Task: estimate the PBE0-D3(BJ)/SMD//B3LYP-D4 result for the aqueous oxidation of the Si-P bond of Si(OH)3-PH2 (a cluster model of phosphorus-doped silicon) by H2O2 (3 further explicit waters, etchant at 1 mol/L, an alternative to the lowest path found, multistep oxidation) (remark: this method missed its lab check).
Answer: ΔG‡ at 25 °C (maximum rise in G from the reactants or any prior minimum) 91.3 kJ mol⁻¹

Q: What does LC-ωPBE-D3(BJ)/SMD//B3LYP-D4 give for the aqueous oxidation of the Si-Si bond of SiH2(NH2)-SiH3 (a cluster model of silicon-rich nitride) by HO2⁻ (3 further explicit waters, etchant at 1 mol/L, an alternative to the lowest path found, multistep oxidation) (remark: this method missed its lab check)?
A: The ΔG‡ at 25 °C (maximum rise in G from the reactants or any prior minimum) is 48.2 kJ mol⁻¹.

Q: What does r2SCAN-D4/SMD//B3LYP-D4 give for the breaking of the Ga-O bond in a cluster model of Ga2O3, GaCl2(H2O)-OGa(OH)2(H2O), on reaction with HF2⁻ in the aqueous phase (3 further explicit waters, etchant at 1 mol/L, a path on which the metal first binds the new group) (remark: this method missed its lab check; another path, with a much lower barrier, may be taken instead; the metal has fewer neighbors than in many solids, so may react far more easily than its film; the metal may hold too few waters; ωB97M-V's barriers on metals are below measured ones; forms with a further bridge, which can be much lower, were left out)?
A: The ΔG‡ at 25 °C (maximum rise in G from the reactants or any prior minimum) is 27.3 kJ mol⁻¹ and the decadic logarithm of the Eyring–Polanyi rate per bond in s⁻¹ at 25 °C with etchant at 1 mol dm⁻³ is 8.0.

Task: estimate the ωB97M-V/C-PCM//B3LYP-D4 result for the wet-etch reaction in which aqueous F⁻ breaks the Si-Si bond of silicon modeled as a Si(SiH3)F2-SiH3 cluster (2 further explicit waters, etchant at 1 mol/L, associative path) (remark: this method missed its lab check).
Answer: ΔG‡ at 25 °C (maximum rise in G from the reactants or any prior minimum) 53.2 kJ mol⁻¹ and decadic logarithm of the Eyring–Polanyi rate per bond in s⁻¹ at 25 °C with etchant at 1 mol dm⁻³ 3.5

Q: What does LC-ωPBE-D3(BJ)/SMD//B3LYP-D4 give for the wet-etch step in which HF in water breaks the Si-Ge bond of the SiGe cluster model SiH2(GeH3)-GeH3 (6 further explicit waters, etchant at 1 mol/L, an alternative to the lowest path found, associative path) (remark: this method missed its lab check; ωB97M-V's barriers for Ge and SiGe are far above those from measured etch rates)?
A: The ΔG‡ at 25 °C (maximum rise in G from the reactants or any prior minimum) is 104.8 kJ mol⁻¹.

Q: What does LC-ωPBE-D3(BJ)/SMD//B3LYP-D4 give for Si(CH2CH2CF3)(CH3)2-OSiH3 (a model compound for silanized oxides or low-k films) undergoing Si–O cleavage by HF2⁻ in aqueous medium (3 further explicit waters, etchant at 1 mol/L, an alternative to the lowest path found, direct path with no adduct) (remark: this method missed its lab check)?
A: The ΔG‡ at 25 °C (maximum rise in G from the reactants or any prior minimum) is 99.2 kJ mol⁻¹.

Q: What does ωB97M-V/SMD//B3LYP-D4 give for cleavage of Si-O in Si(OH)3-OB(OH)2 (cluster model for borosilicate glass) by OH⁻/N(CH3)4⁺ in aqueous media (3 further explicit waters, etchant at 1 mol/L, its parts already together, associative path) (remark: this method missed its lab check)?
A: The ΔG‡ at 25 °C (maximum rise in G from the reactants or any prior minimum) is 55.6 kJ mol⁻¹ and the log10(k_Eyring/s⁻¹) per bond at 25 °C with 1 mol/L pre-associated etchant is 3.1.

Task: estimate the ωB97M-V/C-PCM//B3LYP-D4 result for Hf–O bond cleavage of the Hf(OH)3–OZr(OH)3 cluster (a doped/mixed HfO2 model) by HF plus H3O⁺ in water (3 further explicit waters, etchant at 1 mol/L, its parts already together, an alternative to the lowest path found, a path on which the metal first binds the new group) (remark: this method missed its lab check; the metal has fewer neighbors than in many solids, so may react far more easily than its film; the metal may hold too few waters; ωB97M-V's barriers on metals are below measured ones; forms with a further bridge, which can be much lower, were left out).
Answer: ΔG‡ at 25 °C (maximum rise in G from the reactants or any prior minimum) 71.5 kJ mol⁻¹

Q: What does r2SCAN-D4/SMD//B3LYP-D4 give for Si–Ge bond cleavage in SiH2(OH)-GeH3 (a cluster model of SiGe) by aqueous F⁻ in the presence of NH4⁺ (3 further explicit waters, etchant at 1 mol/L, its parts already together, associative path) (remark: this method missed its lab check; ωB97M-V's barriers for Ge and SiGe are far above those from measured etch rates)?
A: The ΔG‡ at 25 °C (maximum rise in G from the reactants or any prior minimum) is 39.6 kJ mol⁻¹ and the log10(k_Eyring/s⁻¹) per bond at 25 °C with 1 mol/L pre-associated etchant is 5.9.

Q: What does PBE0-D3(BJ)/SMD//B3LYP-D4 give for the aqueous oxidation of the Ge-Ge bond of Ge(OH)2-Ge on an edge of a ten-atom cage cut from germanium and capped with H, as on a (100) face (a cluster model of germanium) by peracetic acid (3 further explicit waters, etchant at 1 mol/L, multistep oxidation) (remark: this method missed its lab check; B3LYP-D4 and ωB97M-V disagree, so the saddle may be misplaced; ωB97M-V's barriers for Ge and SiGe are far above those from measured etch rates)?
A: The ΔG‡ at 25 °C (maximum rise in G from the reactants or any prior minimum) is 82.2 kJ mol⁻¹ and the decadic logarithm of the Eyring–Polanyi rate per bond in s⁻¹ at 25 °C with etchant at 1 mol dm⁻³ is -1.6.

Task: estimate the DLPNO-CCSD(T)/CBS//B3LYP-D4 plus ωB97M-V/SMD solvation result for the aqueous oxidation of the Si-Si bond of SiF3-SiH3 (a cluster model of silicon) by ClO⁻ (3 further explicit waters, etchant at 1 mol/L, an alternative to the lowest path found, multistep oxidation) (remark: this method missed its lab check; rough, as a constrained structure stands in for a saddle; only the oxidant's O transfer was searched, and its Cl transfer may be much faster).
Answer: ΔG‡ at 25 °C (maximum rise in G from the reactants or any prior minimum) 73.7 kJ mol⁻¹

Task: estimate the ωB97M-V/C-PCM//B3LYP-D4 result for Si–O bond scission in SiF3-OSiH3, a molecular model of SiO2, via acidic hydrolysis with H3O⁺ in water (1 further explicit water, etchant at 1 mol/L, associative path) (remark: this method missed its lab check; with so few waters the barrier may be far off).
Answer: ΔG‡ at 25 °C (maximum rise in G from the reactants or any prior minimum) 107.7 kJ mol⁻¹ and decadic logarithm of the Eyring–Polanyi rate per bond in s⁻¹ at 25 °C with etchant at 1 mol dm⁻³ -6.1

Task: estimate the r2SCAN-D4/SMD//B3LYP-D4 result for aqueous-phase Si–C bond cleavage by H2O in a Si(OH)3-CH3 cluster model of low-k organosilicate glass (1 further explicit water, in pure water, direct path with no adduct) (remark: this method missed its lab check).
Answer: ΔG‡ at 25 °C (maximum rise in G from the reactants or any prior minimum) 189.8 kJ mol⁻¹ and per-bond log10 TST rate (rate in s⁻¹) in water alone at T = 25 °C -20.5

Q: What does PBE0-D3(BJ)/SMD//B3LYP-D4 give for the aqueous oxidation of the Si-H bond of Si(SiH3)2(OH)-H (a cluster model of silicon) by ClO⁻ (3 further explicit waters, etchant at 1 mol/L, multistep oxidation) (remark: this method missed its lab check; only the oxidant's O transfer was searched, and its Cl transfer may be much faster)?
A: The ΔG‡ at 25 °C (maximum rise in G from the reactants or any prior minimum) is 54.8 kJ mol⁻¹ and the decadic logarithm of the Eyring–Polanyi rate per bond in s⁻¹ at 25 °C with etchant at 1 mol dm⁻³ is 3.2.

Task: estimate the LC-ωPBE-D3(BJ)/SMD//B3LYP-D4 result for the wet-etch step in which H3PO4 in water breaks the Ga-P bond of the GaP cluster model Ga(OH)2(H2O)-PH2 (no further explicit waters, etchant at 1 mol/L, a path on which the metal first binds the new group) (remark: this method missed its lab check; the metal has fewer neighbors than in many solids, so may react far more easily than its film; the metal may hold too few waters; ωB97M-V's barriers on metals are below measured ones).
Answer: ΔG‡ at 25 °C (maximum rise in G from the reactants or any prior minimum) 47.5 kJ mol⁻¹ and decadic logarithm of the Eyring–Polanyi rate per bond in s⁻¹ at 25 °C with etchant at 1 mol dm⁻³ 4.5

Q: What does LC-ωPBE-D3(BJ)/SMD//B3LYP-D4 give for the attack of aqueous H2SO4 that severs the Zn–O bond of Zn(OH)(H2O)2–OZn(OH)(H2O)2 (a molecular model of indium, gallium, zinc or tin oxides such as IGZO or ITO) (3 further explicit waters, etchant at 1 mol/L, its parts already together, a path on which the metal first binds the new group) (remark: this method missed its lab check; the metal has fewer neighbors than in many solids, so may react far more easily than its film; the metal may hold too few waters; ωB97M-V's barriers on metals are below measured ones; forms with a further bridge, which can be much lower, were left out)?
A: The ΔG‡ at 25 °C (maximum rise in G from the reactants or any prior minimum) is 29.4 kJ mol⁻¹ and the log10(k_Eyring/s⁻¹) per bond at 25 °C with 1 mol/L pre-associated etchant is 7.6.